formula & symmetry & theory & result \\
\hline
Bi3LuO4Cl4 & Amm2 & r2SCAN+rVV10 & mean Bader basin volume V_Bader of Lu 12.6 Å3; mean Bader basin volume V_Bader of Bi 18.2 Å3; mean Bader basin volume V_Bader of O 11.6 Å3; mean Bader basin volume V_Bader of Cl 26.2 Å3 \\
CuYO3 & Pnma & DFT-r2SCAN & mean Bader basin volume V_Bader of Y 11.9 Å3; mean Bader basin volume V_Bader of Cu 8.2 Å3; mean Bader basin volume V_Bader of O 12.1 Å3 \\
Ag7CaF12 & Immm & DFT-r2SCAN & mean Bader basin volume V_Bader of Ag 18.8 Å3; mean Bader basin volume V_Bader of Ca 12.0 Å3; mean Bader basin volume V_Bader of F 13.5 Å3 \\
HfHg3S2Cl6 & P2_1/c & r2SCAN+rVV10 & mean Bader basin volume V_Bader of Hg 23.1 Å3; mean Bader basin volume V_Bader of Hf 11.4 Å3; mean Bader basin volume V_Bader of S 24.7 Å3; mean Bader basin volume V_Bader of Cl 29.4 Å3 \\
YMgAl & P-62m & DFT-r2SCAN & mean Bader basin volume V_Bader of Y 18.9 Å3; mean Bader basin volume V_Bader of Mg 8.4 Å3; mean Bader basin volume V_Bader of Al 43.9 Å3 \\
Au2Ba3As4 & C2/m & r2SCAN+rVV10 & mean Bader basin volume V_Bader of Ba 26.9 Å3; mean Bader basin volume V_Bader of Au 27.4 Å3; mean Bader basin volume V_Bader of As 28.6 Å3 \\
Y2Ni3Ge & P63/mmc & DFT-r2SCAN & mean Bader basin volume V_Bader of Y 14.6 Å3; mean Bader basin volume V_Bader of Ni 15.8 Å3; mean Bader basin volume V_Bader of Ge 18.6 Å3 \\
Np2NaF9 & Pnma & r2SCAN+U & mean Bader basin volume V_Bader of Na 9.2 Å3; mean Bader basin volume V_Bader of Np 14.6 Å3; mean Bader basin volume V_Bader of F 13.9 Å3 \\
InZnRbI4 & P2_1/m & r2SCAN+rVV10 & mean Bader basin volume V_Bader of Rb 29.5 Å3; mean Bader basin volume V_Bader of Zn 15.2 Å3; mean Bader basin volume V_Bader of In 33.5 Å3; mean Bader basin volume V_Bader of I 50.4 Å3 \\
AgPtScO4 & Imma & DFT-r2SCAN & mean Bader basin volume V_Bader of Ag 20.2 Å3; mean Bader basin volume V_Bader of Pt 13.4 Å3; mean Bader basin volume V_Bader of Sc 8.6 Å3; mean Bader basin volume V_Bader of O 12.1 Å3 \\
Tl3Pu2TiS6 & C2/m & DFT-r2SCAN & mean Bader basin volume V_Bader of Tl 29.7 Å3; mean Bader basin volume V_Bader of Pu 20.5 Å3; mean Bader basin volume V_Bader of Ti 10.4 Å3; mean Bader basin volume V_Bader of S 27.4 Å3 \\
Pb5Bi17O23(PO4)5 & Cm & DFT-r2SCAN & mean Bader basin volume V_Bader of Pb 21.4 Å3; mean Bader basin volume V_Bader of Bi 20.7 Å3; mean Bader basin volume V_Bader of P 2.9 Å3; mean Bader basin volume V_Bader of O 14.5 Å3 \\
Y2PdGa7 & P4mm & DFT-r2SCAN & mean Bader basin volume V_Bader of Y 17.0 Å3; mean Bader basin volume V_Bader of Pd 22.6 Å3; mean Bader basin volume V_Bader of Ga 18.8 Å3 \\
LaSr2SbO6 & Fm-3m & DFT-r2SCAN & mean Bader basin volume V_Bader of Sr 19.0 Å3; mean Bader basin volume V_Bader of La 16.9 Å3; mean Bader basin volume V_Bader of Sb 8.6 Å3; mean Bader basin volume V_Bader of O 15.6 Å3 \\
MnRaF4 & Cmc2_1 & r2SCAN+U & mean Bader basin volume V_Bader of Ra 27.6 Å3; mean Bader basin volume V_Bader of Mn 10.0 Å3; mean Bader basin volume V_Bader of F 15.5 Å3 \\
AgCuNa4P2 & C2/m & DFT-r2SCAN & mean Bader basin volume V_Bader of Na 10.1 Å3; mean Bader basin volume V_Bader of Cu 21.2 Å3; mean Bader basin volume V_Bader of Ag 28.1 Å3; mean Bader basin volume V_Bader of P 36.8 Å3 \\